Within harmonic transition-state theory on optB88-vdW//rev-vdW-DF2, Ir(acac)3(ads) → Ir(CH3C(O)CC(CH3)O)(acac)2(ads) + H(ads) on Si-precovered Ir(211) (2.2 Si/nm²) (1.82 nm² cell, acac: acetylacetonate) (remark: the same calculation in rev-vdW-DF2 missed its lab check on clean surfaces' barriers; the barrier may be far too high, as the path may not begin at the reactant's lowest pose; may be too fast, as any rise to the separated fragments isn't counted) is found to have a log10 of the forward rate constant in s⁻¹ (200 °C) of 3.9, a log10 of the forward rate constant in s⁻¹ (300 °C) of 5.5, a log10 of the forward rate constant in s⁻¹ (400 °C) of 6.7 and a log10 of the reaction probability per collision from the gas (300 °C) of 0.0.

the reaction Rh(EtCp)(cod)* → Rh(cyclo[C(CHCH3)CHCHCHCH])(cod)* + H* on Rh(211) precovered with 7.3 CO per nm² (1.78 nm² cell, cod: 1,5-cyclooctadiene) was studied in harmonic transition-state theory on RPBE//rev-vdW-DF2 (remark: the barrier may be too high, as the path starts above the reactants' lowest state; may be too fast, as any rise to the separated fragments isn't counted; the reactant is unbound in this method, so this means little), where its log10 of the forward rate constant in s⁻¹ (200 °C) equals -10.1, its log10 of the forward rate constant in s⁻¹ (300 °C) equals -6.2 and its log10 of the forward rate constant in s⁻¹ (400 °C) equals -3.5.

the surface reaction MoO2F2_ads → MoO2F_ads + F_ads on Mo(110) with 10.7 × 10¹⁴ cm⁻² of preadsorbed CO (periodic surface cell of 1.12 square nanometres) was studied in harmonic transition-state theory on rev-vdW-DF2 (remark: this method missed its lab check on clean surfaces' barriers; the barrier may be too high, as the path starts above the reactants' lowest state; the layer rearranges into a higher form than its reference, and a lower one may exist; may be too fast, as any rise to the separated fragments isn't counted), where its log10 of the forward rate constant in s⁻¹ (200 °C) equals -2.7, its log10 of the forward rate constant in s⁻¹ (300 °C) equals -0.1 and its log10 of the forward rate constant in s⁻¹ (400 °C) equals 1.8.